First-principles data

Task: estimate the r2SCAN result for Ni$_{2}$RhAl (P4/mmm).
Answer: net magnetic moment 0.30 μB/atom

Q: What does PBEsol give for BaRhAsO$_{6}$ (P312) (using the BaRhSbO$_{6}$ cell parameters)?
A: The net magnetic moment is 0.22 μB/atom.

Task: estimate the LDA result for Ti4S3O3 (C2).
Answer: net magnetic moment 0.00 μB/atom

Q: What does PBEsol give for YCrF$_{6}$ (R$\bar{3}$)?
A: The net magnetic moment is 0.38 μB/atom.

Q: What does PBEsol+SOC give for Co$_{4}$Ti$_{3}$Al (Im$\bar{3}$m)?
A: The net magnetic moment is 0.28 μB/atom.

Task: estimate the r2SCAN result for FeGa2Se4 (P-42m) (remark: not the ground state).
Answer: net magnetic moment 0.57 μB/atom

Q: What does LDA (VWN) give for MoMn$_{2}$Al (Fm$\bar{3}$m) (under biaxial strain of -3% in the (001) plane)?
A: The net magnetic moment is 0.26 μB/atom.

Task: estimate the rSCAN result for Mg3Ti4Al (P4/mmm) (on the lattice of Mg3Sc4Al).
Answer: net magnetic moment 0.64 μB/atom

Q: What does PBEsol give for La$_{2}$Ru$_{3}$Mn (R$\bar{3}$m)?
A: The net magnetic moment is 0.50 μB/atom.

Task: estimate the PBEsol result for Ba$_{2}$RuInO$_{6}$ (Fm$\bar{3}$m) (remark: not the ground state).
Answer: net magnetic moment 0.30 μB/atom

Q: What does r2SCAN give for LaCo$_{2}$Ga$_{2}$B (P4/mmm) (under +1.12% shear between [100] and [001])?
A: The net magnetic moment is 0.30 μB/atom.

Task: estimate the LDA result for FeCoNi2 (P4/mmm).
Answer: net magnetic moment 1.30 μB/atom

Task: estimate the vdW-DF-cx result for InRh$_{2}$NiC (P4/mmm) (using the MgRh$_{2}$NiC cell parameters).
Answer: net magnetic moment 0.00 μB/atom

Q: What does AM05 give for NiAuAg$_{2}$ (R3m)?
A: The net magnetic moment is 0.07 μB/atom.

Task: estimate the r2SCAN result for Ba2Mn4PbGe3 (Amm2) (remark: doubtful: it relaxed to a cell whose proportions differ from the given one's by over 8%).
Answer: net magnetic moment 1.60 μB/atom

Q: What does PBEsol+SOC give for Eu$_{2}$Cu$_{2}$SiGe (P$\bar{6}$m2)?
A: The net magnetic moment is 2.17 μB/atom.